Calculated properties

At the HSE06 on r2SCAN geometries level, a Ga atom (bonded to 4 O; 3.23 Å from the defect) at interstitial H (charge -1; as H on metal; nearest metals Zn at 1.6 Å, In at 2.1 Å, Ga at 2.4 Å, Ga at 3.1 Å and Ga at 3.2 Å) in amorphous indium gallium zinc oxide with an atomic ratio of In:Ga:Zn = 1:3:2 (remark: such values missed their lab check; a learned potential made the glass; usually not the lowest form at this charge; includes a lasting rearrangement of the glass) shows a quadrupole coupling C_Q of ⁷¹Ga of 19.4 MHz.
At the r2SCAN meta-GGA level, a Ga atom (bonded to 4 O; 2.60 Å from the defect) at interstitial H (charge +1; as a hydroxyl; nearest metals Ga at 2.4 Å, Ga at 2.6 Å, In at 2.7 Å, In at 2.8 Å and In at 2.8 Å) in a-InGaZnO4 (remark: such values missed their lab check; a learned potential made the glass) shows a quadrupole coupling C_Q of ⁷¹Ga of -8.7 MHz and a field-gradient asymmetry η of 0.56.
According to r2SCAN meta-GGA, a Ga atom (bonded to 4 O; 3.87 Å from the defect) at an O vacancy holding two H (charge 0; as two H on metals; the missing O was bonded to 2 In, 1 Ga and 1 Zn; nearest metals In at 1.8 Å, Ga at 2.1 Å, Zn at 2.4 Å, In at 2.4 Å and In at 3.4 Å) in amorphous indium gallium zinc oxide with an atomic ratio of In:Ga:Zn = 2:3:1 (remark: such values missed their lab check; a learned potential made the glass) has a quadrupole coupling C_Q of ⁷¹Ga of -15.1 MHz and a field-gradient asymmetry η of 0.44.
According to r2SCAN meta-GGA, a Ga atom (bonded to 3 O and 1 H; to 4 O without the defect; 1.87 Å from the defect) at an O vacancy holding one H (charge +1; as H on metal; the missing O was bonded to 2 Ga and 1 Zn; nearest metals Zn at 1.9 Å, Ga at 1.9 Å, Ga at 1.9 Å, Ga at 3.2 Å and Ga at 3.4 Å) in amorphous In-Ga-Zn oxide (In:Ga:Zn = 1:1:4) (remark: such values missed their lab check; a learned potential made the glass) has a quadrupole coupling C_Q of ⁷¹Ga of 33.7 MHz and a field-gradient asymmetry η of 0.27.